Computed values

We ran r2SCAN+rVV10 with HSE06 band edges on the Al_Hf defect in monoclinic hafnium tetraiodide in C2/c and found that its photoluminescence linewidth at 300 K for recombination of a conduction-band electron with the defect in charge state 0 is 0.50 eV. We ran r2SCAN with HSE06 band edges on Mn on Si's site in Si2ON2 in Cmc21 (remark: further charges may be stable) and found that its photoluminescence linewidth at 300 K for recombination of a conduction-band electron with the defect in charge state 0 is 0.74 eV.